Calculated properties

crystal & symmetry & case & theory & remark & result \\
\hline
zinc-blende aluminum arsenide & F-43m & vacancy-carbon pair (V$_{As}$–C$_{As}$), charge 0, atom: C with 4 Al at 1.95 to 2.04 Å, part of the defect & PBEsol ΔSCF on r2SCAN geometries & such values missed their lab check; one k-point can split like atoms by about 0.3 eV & C 1s BE shift referenced to the carbon-on-arsenic defect with charge -1 0.41 eV \\
bare α-Al2O3(0001) & - & C atom (in C6H16NSi; bonded to H, N and 2 C; one of 2 alike) of the adsorbed product of the step SiH3* → SiH2* + H* (earlier: SiH3(NiPr2) dissociates at its bond to NiPr2), coverage 0.73 per nm² & r2SCAN ΔSCF on r2SCAN+rVV10 geometries & not checked against measurements; the product may have lower forms & core-level C 1s binding-energy shift (relative to C bonded to H, N and 2 C in gaseous SiH3(NiPr2)) -1.14 eV; initial-state part of the C 1s shift (relative to C bonded to H, N and 2 C in gaseous SiH3(NiPr2)) -0.26 eV; final-state (screening) part of the C 1s shift (relative to C bonded to H, N and 2 C in gaseous SiH3(NiPr2)) -0.88 eV \\
α-cristobalite SiO2(101) with 4.9 single silanols per nm² & - & C atom (in C10H26HfN3; bonded to 2 H, N and C; one of 5 alike) of the adsorbed product of the step O-Hf(NEt2)3* → O-Hf(NHEt)(NEt2)2* + CH2=CH2 (earlier: Hf(NEt2)4 binds at O-H and loses NEt2 as HNEt2), coverage 0.61 per nm² & HSE06 ΔSCF on r2SCAN+rVV10 geometries & not checked against measurements; the product may have lower forms & core-level C 1s binding-energy shift (relative to C bonded to 2 H, N and C in gaseous Hf(NEt2)4, a mean over 8 such atoms) 0.06 eV \\
clean Ge(100)-p(2×2) with buckled dimers & - & C atom (in C9H17N2Zr; bonded to 3 H and N; one of 4 alike) of the adsorbed product of the step ZrCp(NMe2)3 → Zr(C5H5)(NMe2)2* + NMe2*, 0.78 nm⁻² coverage & r2SCAN ΔSCF on r2SCAN+rVV10 geometries & not checked against measurements; the product may have lower forms & C 1s core-level shift relative to C bonded to 3 H and N in gas-phase ZrCp(NMe2)3 -0.19 eV; initial-state part of the C 1s shift (relative to C bonded to 3 H and N in gaseous ZrCp(NMe2)3) 1.49 eV; ΔBE_fs of C 1s referenced to C bonded to 3 H and N in gaseous ZrCp(NMe2)3 -1.68 eV \\
amorphous Si$_{3}$N$_{4}$ (NH$_{2}$: 4.3 nm⁻², NH: 4.3 nm⁻²) & - & C atom (in a molecule with no bond to the surface; bonded to N and 2 C) of intact adsorbed aniline, 0.86 nm⁻² coverage & r2SCAN ΔSCF on r2SCAN+rVV10 geometries & not checked against measurements; one small patch, and a learned potential made the glass; the surface is metastable, as it has a lower form & C 1s core-level shift (CLS) referenced to C bonded to N and 2 C atoms in gas-phase PhNH2 -1.45 eV; initial-state part of the C 1s shift (relative to C bonded to N and 2 C in gaseous aniline) -0.40 eV; final-state (screening) part of the C 1s shift (relative to C bonded to N and 2 C in gaseous aniline) -1.05 eV \\
clean m-HfO$_{2}$(001) & - & C atom (bonded to 3 H and C; one of 2 alike) of intact adsorbed Ru(EtCp)2, 0.95 nm⁻² coverage & HSE06 ΔSCF on r2SCAN+rVV10 geometries & not checked against measurements; the surface is metastable, as it has a lower form; partly dissociated, with a bond stretched by over 18%; a bond of the surface opens & core-level C 1s binding-energy shift (relative to C bonded to 3 H and C in gaseous Ru(EtCp)2) -0.03 eV \\
clean, distorted cubic TaN(100) surface & - & C atom (bonded to 3 H and N; one of 4 alike) of intact adsorbed W(NtBu)2(NMe2)2, 0.65 nm⁻² coverage & PBEsol ΔSCF on r2SCAN+rVV10 geometries & not checked against measurements; the thin slab distorts; the surface is metastable, as it has a lower form; the slab is probably too thin, so it may be 0.4 eV off; at best metastable, as a reacted form is lower; a bond of the surface opens & core-level C 1s binding-energy shift (relative to C bonded to 3 H and N in gaseous W(NtBu)2(NMe2)2, after adding the adsorbate-free surface's work function) -1.48 eV \\
uncovered (100) face of Si$_{0.5}$Ge$_{0.5}$, reconstructed into asymmetric dimers with primitive (2×2) periodicity & - & C atom (in C5MoO5; bonded to O and Mo; one of 5 alike) of reacted Mo(CO)6 (split into C5MoO5 (on Ge and Si) and CO (on Si)), 0.82 nm⁻² coverage & PBEsol ΔSCF on r2SCAN+rVV10 geometries & not checked against measurements; one random arrangement of the alloy; other products may be lower; less sure, as electrons probably drifted into a level that the hole pulls down & C 1s XPS binding-energy shift w.r.t. C bonded to O and Mo in gas-phase hexacarbonylmolybdenum(0) -1.90 eV \\
bare GaN(10-10) surface & - & C atom (in C8H13Pt; bonded to 3 C, and to N of the surface) of reacted Pt(MeCp)Me3 (split into C8H13Pt (on Ga and N) and CH3 (on Ga)), 1.01 nm⁻² coverage & HSE06 ΔSCF on r2SCAN+rVV10 geometries & not checked against measurements; other products may be lower & core-level C 1s binding-energy shift (relative to C bonded to 3 C and Pt in gaseous Pt(MeCp)Me3) 1.05 eV \\
4H-SiC & P63mc & Cl on C's site next to Mg on Si's site, 4H polytype, charge +1, on the C site with 4 Si at 1.89 Å and the Si site with 4 C at 1.89 to 1.90 Å, atom: C with 3 Si at 1.81 to 1.83 Å and 1 Mg at 2.01 Å, 2.0 Å from the defect & PBEsol ΔSCF on r2SCAN geometries & such values missed their lab check & C 1s core-level shift relative to the same site in the perfect crystal -0.84 eV; C 1s core-level binding energy shift relative to the average over C sites in the perfect crystal -0.81 eV \\
bare TiN(100) surface & - & C atom (bonded to H, 2 C and Ru; one of 5 alike) of intact adsorbed RuCpEt(CO)2, 0.86 nm⁻² coverage & r2SCAN ΔSCF on r2SCAN+rVV10 geometries & not checked against measurements; the hole is probably overscreened in this small cell; a charge-transfer final state, so the main line may lie higher & core-level C 1s binding-energy shift (relative to C bonded to H, 2 C and Ru in gaseous RuCpEt(CO)2, after adding the adsorbate-free surface's work function) -2.45 eV; final-state (screening) part of the C 1s shift (relative to C bonded to H, 2 C and Ru in gaseous RuCpEt(CO)2, after adding the adsorbate-free surface's work function) -1.82 eV \\
amorphous InGaZnO4 with 6.9 OH per nm² & - & C atom (in C2H5Ga; bonded to 3 H and C) of the adsorbed product of the step O-H* + O-GaEt2* → (O)2GaEt* + C2H6 (earlier: GaEt3 binds at O-H and loses Et as C2H6), coverage 0.86 per nm² & r2SCAN ΔSCF on r2SCAN+rVV10 geometries & not checked against measurements; one small patch, and a learned potential made the glass; the surface is metastable, as it has a lower form; the product may have lower forms & carbon 1s core-electron binding energy shift (ΔCEBE) relative to the C site bonded to 3 H and one C in gaseous Ga(C2H5)3 -1.02 eV; initial-state part of the C 1s shift (relative to C bonded to 3 H and C in gaseous GaEt3) -0.04 eV; screening contribution to the C 1s CLS vs. C bonded to 3 H and C in gas-phase triethylgallium -0.98 eV \\
adsorbate-free Pd(111) & - & C atom (bonded to O and 2 C, and to Pd of the surface; C-O 1.32 Å, C-C 1.46 to 1.51 Å, C-surface Pd 2.19 Å) of intact adsorbed acetylacetone (enol), 0.95 nm⁻² coverage & r2SCAN ΔSCF on r2SCAN+rVV10 geometries & not checked against measurements & core-level C 1s binding-energy shift (relative to C bonded to O and 2 C in gaseous Hacac, 1.25, 1.43 and 1.50 Å from its heavy neighbours, after adding the adsorbate-free surface's work function) -2.07 eV; initial-state part of the C 1s shift (relative to C bonded to O and 2 C in gaseous Hacac, 1.25, 1.43 and 1.50 Å from its heavy neighbours, after adding the adsorbate-free surface's work function) 1.24 eV; final-state (screening) part of the C 1s shift (relative to C bonded to O and 2 C in gaseous Hacac, 1.25, 1.43 and 1.50 Å from its heavy neighbours, after adding the adsorbate-free surface's work function) -3.31 eV \\
clean anatase TiO$_{2}$(101) surface & - & C atom (bonded to O and 2 C) of intact adsorbed acetone, 0.86 nm⁻² coverage & HSE06 ΔSCF on r2SCAN+rVV10 geometries & not checked against measurements; less sure, as electrons probably drifted into a level that the hole pulls down & core-level C 1s binding-energy shift (relative to C bonded to O and 2 C in gaseous acetone) 0.31 eV \\
Ru(0001) with 1 ML of H in fcc sites & - & C atom (in C8H21HfO4; bonded to 3 H and C; C-C 1.52 Å; one of 3 alike) of reacted Hf(OEt)4 (turned into C8H21HfO4 (with H from the slab, on Ru)), 0.63 nm⁻² coverage & PBEsol ΔSCF on r2SCAN+rVV10 geometries & not checked against measurements; other products may be lower & core-level C 1s binding-energy shift (relative to C bonded to 3 H and C in gaseous Hf(OEt)4, after adding the adsorbate-free surface's work function) -0.83 eV \\
adsorbate-free Cu(111) & - & C atom (bonded to O and Ni, and to Cu of the surface; one of 3 alike) of intact adsorbed Ni(CO)4, 1.14 nm⁻² coverage & PBEsol ΔSCF on r2SCAN+rVV10 geometries & not checked against measurements & C 1s BE shift (adsorbate-free surface WF added, ref. C bound to O and Ni in Ni(CO)$_{4}$ gas) -2.98 eV \\
nitrided SiO2 on the polar faces of 4H-SiC & - & C atom (bonded to 1 H at 1.11 Å and 3 Si at 1.86 to 1.90 Å; bonded to the added H; 1.1 Å into the 4H-SiC from the interface at the C face (000-1) of 4H-SiC) at interstitial H (charge 0; spin moment 1 μB; 2.1 Å into the 4H-SiC from the interface at the C face (000-1) of 4H-SiC) in a stack & PBEsol ΔSCF on HSE06 geometries & atoms' shifts narrowly missed their lab check; one small model of the interface; the mean of any spin-split line & XPS binding-energy shift of C 1s from the same atom's defect-free value -2.05 eV \\
hydroxylated wz-ZnO(0001) (5.6 μ-OH nm⁻²) & - & C atom (in CHO; bonded to H and O, and to O of the surface) of reacted HCOOH (split into OH (on Zn) and CHO (on O and Zn)), 0.92 nm⁻² coverage & r2SCAN ΔSCF on r2SCAN+rVV10 geometries & not checked against measurements; the slab has an unscreened polarization field; other products may be lower; less sure, as electrons probably drifted into a level that the hole pulls down & C 1s XPS peak shift on the binding-energy scale (zero at C bonded to H and 2 O in gas-phase HCOOH) -3.88 eV; carbon 1s shift, final-state (screening) part, relative to C bonded to H and 2 O in gaseous HCOOH -2.46 eV \\
adsorbate-free Ir(111) & - & C atom (bonded to H and 2 C, and to Ir of the surface; C-C 1.44 to 1.48 Å, C-surface Ir 2.16 Å) of intact adsorbed Ir(acac)3, 0.63 nm⁻² coverage & r2SCAN ΔSCF on r2SCAN+rVV10 geometries & not checked against measurements & core-level C 1s binding-energy shift (relative to C bonded to H and 2 C in gaseous Ir(acac)3, after adding the adsorbate-free surface's work function) 0.51 eV; initial-state part of the C 1s shift (relative to C bonded to H and 2 C in gaseous Ir(acac)3, after adding the adsorbate-free surface's work function) 2.90 eV; final-state (screening) part of the C 1s shift (relative to C bonded to H and 2 C in gaseous Ir(acac)3, after adding the adsorbate-free surface's work function) -2.39 eV \\
bare Mo(110) & - & C atom (in C10H9Ni; bonded to 2 C, and to 3 Mo of the surface) of reacted NiCp2 (split into C10H9Ni (on Mo) and H (on Mo)), coverage 0.89 per nm² & RPBE ΔSCF on r2SCAN+rVV10 geometries & not checked against measurements; other products may be lower & C 1s BE shift from C with 4 bonded H neighbors in CH$_{4}$ vapor (WF of the adsorbate-free surface added) -2.71 eV \\
adsorbate-free W(110) & - & C atom (bonded to 3 H and N; one of 4 alike) of intact adsorbed Hf(NEtMe)4, 0.67 nm⁻² coverage & PBEsol ΔSCF on r2SCAN+rVV10 geometries & not checked against measurements & core-level C 1s binding-energy shift (relative to C bonded to 3 H and N in gaseous Hf(NEtMe)4, a mean over 4 such atoms, after adding the adsorbate-free surface's work function) -0.46 eV \\
adsorbate-free Pt(111) & - & C atom (bonded to 3 H and C) of intact adsorbed EtSH, 0.94 nm⁻² coverage & r2SCAN ΔSCF on r2SCAN+rVV10 geometries & not checked against measurements & core-level C 1s binding-energy shift (relative to C bonded to 3 H and C in gaseous EtSH, after adding the adsorbate-free surface's work function) -0.74 eV; initial-state part of the C 1s shift (relative to C bonded to 3 H and C in gaseous EtSH, after adding the adsorbate-free surface's work function) 1.38 eV; final-state (screening) part of the C 1s shift (relative to C bonded to 3 H and C in gaseous EtSH, after adding the adsorbate-free surface's work function) -2.12 eV \\
hydroxylated β-Ga$_{2}$O$_{3}$(010) at a terminal OH coverage of 5.8 nm⁻² and a bridging OH coverage of 5.8 nm⁻² & - & C atom (in C6H6N; bonded to H and 2 C; one of 5 alike) of the adsorbed product of the step OH* + aniline → NHPh* + H2O, 0.73 nm⁻² coverage & HSE06 ΔSCF on r2SCAN+rVV10 geometries & not checked against measurements; the product may have lower forms & core-level C 1s binding-energy shift (relative to C bonded to H and 2 C in gaseous aniline, C-C 1.39 to 1.40 Å) -1.14 eV \\
gaseous butanal & - & C atom (bonded to 2 H and 2 C; C-C 1.52 Å), isolated molecule & CCSD(T) with a fixed core hole on r2SCAN+rVV10 geometries & - & C 1s binding energy shift relative to C bonded to 4 H in gas-phase CH$_{4}$ -0.03 eV \\